Computed values

DFT-PBEsol predicts that a (11-20) slab of rhombohedral InAl3P3Sb (space group R3m) (4.1 Å thin film) has an E_surf of 0.6 J m-2.

DFT-HSE06 gives a (010) slab of monoclinic BaAgVTe3 (space group P21/m) (8.5 Å thin film) (remark: doubtful: it includes the strain energy of another functional's geometry) an E_surf of 0.4 J m-2.

HSEsol gives a (110) slab of orthorhombic MnGaB (space group Cmmm) (11.1 Å thin film) a density of states within about 0.2 eV of the Fermi energy of 0.268 states/eV per atom, a spin polarisation in the vicinity of the Fermi level of -19.62 % and a maximum atom-resolved spin moment of 3.267 μB.

DFT-r2SCAN gives neutral Ni on the Ti site (Ni(Ti)) in cubic HfTi3Ni4Si4 (space group P-43m) (24 atoms per supercell, pure elements as reference) a formation energy of 3.9 eV.